Calculated properties

Calculations on the reaction PH2(tBu) → PH(tBu)* + H* (opening one of the surface's Si-O bonds; PH2(tBu) = (tert-butyl)phosphine) on dried amorphous SiO2 surface exposing strained Si sites (free OH density 1.4 nm⁻²) (1.45 nm² cell, gas at 10 Pa) with transition-state theory on optB88-vdW//r2SCAN+rVV10 (remark: r2SCAN+rVV10 missed its lab check on sticking probabilities; one patch of a glass that a learned potential made; the slab has a lower form; with estimated vibrations) yield a log10 of the rate constant of the reaction from the adsorbed state in s⁻¹ (250 °C) of 0.7. Calculations on the Σ3 (11-1)/(-1-15)[1-10] asymmetric tilt grain boundary in diamond-cubic C with DFT (PBEsol) (remark: not checked against measurements; a lower structure may exist; the boundary was relaxed in a higher electronic state) yield a grain boundary energy of 3.355 J/m².